DFT results

With LAK ΔSCF on r2SCAN geometries, we obtain for a Ga atom (neighbours O at 1.79, 1.80, 1.89 and 1.93 Å; nearest metal In at 3.04 Å) in amorphous InGaZnO4 with a low mass density of 5.53 g cm⁻³ (defect-free, melt-quenched sample 5) (remark: not checked against measurements; a learned potential made the glass) a core-level Ga 2p binding-energy shift (relative to its element's mean in the defect-free film) of 0.52 eV.